Calculated properties

HfRh6Ge3P in P-6m2, neutral Rh vacancy (11-fold site), 33-atom cell, from the pure elements / DFT (r2SCAN) / defect formation energy: 1.41 eV
NiPbF₆ in R3̄, (101̄0)-oriented surface, film thickness 4.5 Å / hybrid DFT (HSE06) / net moment: 0.25 μB per atom
Nb4VGe3 in I4/mcm, (100) surface, 10.0 Å film / DFT (PBEsol) / density of states within about 0.2 eV of the Fermi level: 0.835 states/eV per atom
Sc₂AgGa in P4/mmm, (110)-oriented surface, film thickness 11.7 Å / r2SCAN+SOC / density of states within about 0.2 eV of the Fermi level: 0.771 states/eV per atom
Co5Cu in P-6m2, (11-20) surface, 7.4 Å film / HISS / calculated band gap: 0.00 eV
Ti₂Mo₃ in C2/m, (100)-oriented surface, film thickness 12.7 Å / r2SCAN+rVV10 / density of states within about 0.2 eV of the Fermi level: 1.055 states/eV per atom
Co₃RuNi₄Si₄ in Pm / DFT (r2SCAN) / density of states within about 0.4 eV of the Fermi level: 0.465 states/eV per atom / spin polarisation near the Fermi level: -32.21 % / shear modulus (Hill average): 87.13 GPa / Young's modulus (Hill average): 229.4 GPa / largest spin moment on one atom: 1.300 μB / energy of mixing from CoNiSi and RuNiSi in the Pnma structure: -14.27 meV/atom
VMo₄GeSi₂ in I4/mcm, (101)-oriented surface, film thickness 6.5 Å / PET-OMat-S (machine-learned potential) / surface energy: 2.05 J/m²
Y2GeSb, (001) film, about 8 Å thick (on the ordered crystal's own axes) / DFT (PBEsol) / lattice constant a: 4.335 Å / lattice constant b: 22.89 Å / mean distance to the nearest neighbour: 2.869 Å / height between the outermost atoms: 6.845 Å
ZrCu₂Si₂ in I4/mmm, (100)-oriented surface, film thickness 9.3 Å / DFT (r2SCAN) / density of states within about 0.2 eV of the Fermi level: 0.462 states/eV per atom
A15 Nb3Pt in Pm-3n, Zr substituting for Pt, 1 in 8 / DFT (PBEsol) / substitution energy: 1.92 eV
YScIr in Pnma, (001)-oriented surface, film thickness 17.1 Å / MACE-MPA-0 (machine-learned potential) / surface energy: 0.98 J/m²
Cs₃K₂LiBi₂ in R3̄m / rev-vdW-DF2 / bulk modulus: 11 GPa
Nb3Mo3AgAl in R3, Re substituting for Mo, 8.33% Re / HSEsol / density of states within about 0.4 eV of the Fermi level: 0.721 states/eV per atom
Nb₂Ti₃C₅ in C2/m, (100)-oriented surface, film thickness 17.8 Å / HISS / density of states within about 0.2 eV of the Fermi level: 0.197 states/eV per atom
Zr3Pt3ZnAl2 in Amm2 / DFT (PBEsol) / lowest optical phonon at the zone centre (negative if imaginary): 97.86 cm⁻¹